InGaZnO4 (amorphous, low density, 5.24 g/cm³), O atom (bonded to 1 In, 1 Ga and 1 Zn; 3.26 Å from the defect) at an O vacancy (charge 0; the missing O was bonded to 1 In, 1 Ga and 2 Zn; nearest metals Ga at 1.5 Å, In at 1.9 Å, Zn at 2.4 Å, Zn at 2.5 Å and Zn at 3.6 Å) | LAK on r²SCAN geometries (remark: such values missed their lab check; a learned potential made the glass) | ¹⁷O quadrupole coupling constant (C_Q): 4.14 MHz
α-cristobalite SiO2(101) with 4.9 Q3 silanols (single Si-OH) per nm², reaction O-WCl4* + GeH4 → O-WHCl3* + GeH3Cl (ligand swap with a co-reactant; following O-H* + WCl5 → O-WCl4* + HCl; the grafted W is bonded to one O and one OH of the surface), slab model with a 1.63 nm² lateral cell | r²SCAN+rVV10 | ΔZPE‡ (transition state minus adsorbed state): -0.02 eV | zero-point correction to ETS, with the separated reactants as the zero of energy: 0.02 eV | change in the pre-reaction adsorption energy on including ZPE: 0.04 eV | change in zero-point energy from the separated reactants to the separated products: 0.01 eV